r²SCAN gives TaNbMoRh (P4mm, tetragonal) a lattice constant a of 3.216 Å, a lattice constant c of 6.304 Å, a density of 12.04 g/cm³ and a mean distance to the nearest neighbour of 2.752 Å.
HSE06+D3(BJ) predicts that Y2SeO5 (Aem2, orthorhombic) has a mean electron mass of 1.68 electron masses.
CHGNet 0.3.0+D3(BJ) (machine-learned potential) gives NaLiSrSiO4 (I-4, tetragonal) (-1% (001) biaxial strain) an energy relative to the unstrained cell of 0.912 meV/atom and a mean in-plane stress, positive in tension of -1.228 GPa.
AM05 predicts that AlB6N4P3 (R3m, rhombohedral) (+3% biaxial strain parallel to (0001), zero out-of-plane strain) has a calculated smallest direct gap of 0.824 eV.
r2SCAN+D3(BJ)-ATM gives Rb3YCl6 (R-3, rhombohedral) a static permittivity of 6.
HSE predicts that ZrPdIn5 (P4/mmm, tetragonal) has a density of states within about 0.2 eV of the Fermi level of 0.310 states/eV per atom.
r²SCAN gives SrZnCu2As2 (P-3m1, trigonal) an energy of formation of -0.5 eV per atom.
HSE gives Mn6N (P-31m) a calculated band gap of 0.0 eV.
r²SCAN predicts that GaAl2P3 (P3m1, trigonal) (-1.2% (0001) biaxial strain) has a volume of 20 Å³ per atom.
r²SCAN predicts that TeSO6 (R-3) has a density of 5.604 g/cm³, a mean distance to the nearest neighbour of 1.696 Å, a lattice constant a of 4.637 Å, a lattice constant c of 12.21 Å and a mean distance from the S site to its 6 nearest neighbours of 1.661 Å.
GGA-PBEsol predicts that MgCdZn2Te4 (P-42m) has a highest zone-centre vibration of the computed cell of 265.0 cm⁻¹.
r²SCAN predicts that BaCu2Sn (R-3m, rhombohedral) (lattice parameters set to BaAu2Sn values) has a resistivity from phonons at 300 K (in the basal plane) of 33.69 μΩ cm, a resistivity from phonons at 300 K (along c) of 166.8 μΩ cm, an electron-phonon coupling constant λ of 0.492 and an electrons' mean free path at 300 K of 6.035 nm.